{"compound": "monoclinic La₂PtZn₂", "space_group": "C2/m", "method": "r2SCAN", "3d orbital population per Zn atom (occupied states)": 9.9, "E_F-referenced center of mass of the occupied Zn 3d partial DOS [eV]": -7.41}
{"compound": "monoclinic CsAlH₅As₃O₁₂", "space_group": "Cc", "method": "r2SCAN", "5p orbital population per Cs atom (occupied states)": 6.0, "DOS-weighted average of E − E_VBM over occupied Cs 5p states [eV]": -5.50, "3p orbital population per Al atom (occupied states)": 0.7, "DOS-weighted average of E − E_VBM over occupied Al 3p states [eV]": -4.26, "1s orbital population per H atom (occupied states)": 0.3, "DOS-weighted average of E − E_VBM over occupied H 1s states [eV]": -6.63}
{"compound": "tetragonal MgInSn", "space_group": "I4mm", "method": "r2SCAN", "5p orbital population per Sn atom (occupied states)": 2.8, "E_F-referenced center of mass of the occupied Sn 5p partial DOS [eV]": -3.04}
{"compound": "Tl2Y2Te3Se", "space_group": "P3m1", "method": "r2SCAN+rVV10", "6s orbital population per Tl atom (occupied states)": 1.9, "DOS-weighted average of E − E_VBM over occupied Tl 6s states [eV]": -5.28, "6p orbital population per Tl atom (occupied states)": 1.0, "4d orbital population per Y atom (occupied states)": 1.8, "5s orbital population per Te atom (occupied states)": 1.7, "DOS-weighted average of E − E_VBM over occupied Te 5s states [eV]": -10.97}
{"compound": "monoclinic CoNi₂", "space_group": "C2/m", "method": "r2SCAN", "3d orbital population per Co atom (occupied states)": 7.7, "E_F-referenced center of mass of the occupied Co 3d partial DOS [eV]": -2.93, "3d orbital population per Ni atom (occupied states)": 8.8, "E_F-referenced center of mass of the occupied Ni 3d partial DOS [eV]": -2.37}
{"compound": "triclinic barium hexafluoroantimonate (BaSb₂F₁₂)", "space_group": "P1̄", "method": "r2SCAN+rVV10", "5p orbital population per Ba atom (occupied states)": 6.0, "DOS-weighted average of E − E_VBM over occupied Ba 5p states [eV]": -8.36, "5s orbital population per Sb atom (occupied states)": 0.6, "DOS-weighted average of E − E_VBM over occupied Sb 5s states [eV]": -6.57, "5p orbital population per Sb atom (occupied states)": 0.8, "DOS-weighted average of E − E_VBM over occupied Sb 5p states [eV]": -3.49}
{"compound": "cubic La₃Pd₆Zn₂", "space_group": "Im3̄m", "method": "r2SCAN", "5d orbital population per La atom (occupied states)": 2.2, "E_F-referenced center of mass of the occupied La 5d partial DOS [eV]": -2.43, "4f orbital population per La atom (occupied states)": 0.2, "E_F-referenced center of mass of the occupied La 4f partial DOS [eV]": -2.54, "4d orbital population per Pd atom (occupied states)": 9.3, "E_F-referenced center of mass of the occupied Pd 4d partial DOS [eV]": -3.16}
{"compound": "tetragonal SrIrPtGe₂", "space_group": "P4/nmm", "method": "r2SCAN", "5d orbital population per Ir atom (occupied states)": 8.2, "E_F-referenced center of mass of the occupied Ir 5d partial DOS [eV]": -2.97, "5d orbital population per Pt atom (occupied states)": 9.1, "E_F-referenced center of mass of the occupied Pt 5d partial DOS [eV]": -3.87, "4s orbital population per Ge atom (occupied states)": 1.5, "E_F-referenced center of mass of the occupied Ge 4s partial DOS [eV]": -9.13}
{"compound": "Y2PdAgGa4", "space_group": "Amm2", "method": "r2SCAN", "4d orbital population per Y atom (occupied states)": 2.1, "E_F-referenced center of mass of the occupied Y 4d partial DOS [eV]": -2.52, "4d orbital population per Pd atom (occupied states)": 9.2, "E_F-referenced center of mass of the occupied Pd 4d partial DOS [eV]": -3.49, "4d orbital population per Ag atom (occupied states)": 9.6, "E_F-referenced center of mass of the occupied Ag 4d partial DOS [eV]": -5.72}
{"compound": "cubic Cu₃ZnFe₄O₁₂", "space_group": "Im3̄", "method": "r2SCAN+U", "2p orbital population per O atom (occupied states)": 5.1, "E_F-referenced center of mass of the occupied O 2p partial DOS [eV]": -3.38}
{"compound": "hexagonal ordered NbTe₁.₅Se₀.₅", "space_group": "P6̄m2", "method": "r2SCAN+rVV10", "4d orbital population per Nb atom (occupied states)": 4.2, "E_F-referenced center of mass of the occupied Nb 4d partial DOS [eV]": -2.42, "5s orbital population per Te atom (occupied states)": 1.8, "E_F-referenced center of mass of the occupied Te 5s partial DOS [eV]": -11.06, "5p orbital population per Te atom (occupied states)": 4.2, "E_F-referenced center of mass of the occupied Te 5p partial DOS [eV]": -2.68}
{"compound": "tetragonal Sr₂Pd₃InAs₄", "space_group": "P4̄m2", "method": "r2SCAN", "4d orbital population per Pd atom (occupied states)": 9.3, "E_F-referenced center of mass of the occupied Pd 4d partial DOS [eV]": -3.33, "5s orbital population per In atom (occupied states)": 1.1, "E_F-referenced center of mass of the occupied In 5s partial DOS [eV]": -6.44, "5p orbital population per In atom (occupied states)": 1.9, "4s orbital population per As atom (occupied states)": 1.7}